DFT results

According to r²SCAN with HSE06 band edges, a native In interstitial in cubic ordered In0.75Ga0.25P (No. 215) (in the growth that favours it most) has an E_form (E_F at midgap) of 2.49 eV.
At the r²SCAN with HSE06 band edges level, a Nb-for-Ti substitution in triclinic ordered Hf0.25Ti0.75O2 (No. 2) (site 2i at 0.24 0.79 0.03, in the growth that favours it most) (remark: further charges may be stable) shows an E_form (E_F at midgap) of -1.45 eV.
According to r²SCAN with HSE06 band edges, a Ta-for-Zr substitution in monoclinic ZrF4 (zirconium fluoride) (No. 14) (in the growth that favours it most) (remark: further charges may be stable) has an E_form (E_F at midgap) of -1.91 eV.
According to r²SCAN with HSE06 band edges, an O-for-N substitution in orthorhombic Hf2N2S (No. 71) (in the growth that favours it most) (remark: further charges may be stable) has an E_form (E_F at midgap) of -0.28 eV.
At the r²SCAN with HSE06 band edges level, a F-for-O substitution in orthorhombic La3BO3N2 (No. 62) (site 4c at 0.47 0.25 0.11, in the growth that favours it most) (remark: further charges may be stable) shows an E_form (E_F at midgap) of -0.90 eV.
According to r²SCAN with HSE06 band edges, a Si-for-Al substitution in tetragonal Ca3Al2O6 (tricalcium aluminate) (No. 139) (in the growth that favours it most) has an E_form (E_F at midgap) of 0.19 eV.
At the r²SCAN with HSE06 band edges level, a Ga-on-Nb antisite defect in cubic Ba2GaNbO6 (No. 225) (in the growth that favours it most) shows an E_form (E_F at midgap) of 0.37 eV.
According to r²SCAN with HSE06 band edges, a native Ba interstitial in tetragonal BaCu2O2 (No. 141) (in the growth that favours it most) (remark: further charges may be stable) has an E_form (E_F at midgap) of 2.48 eV.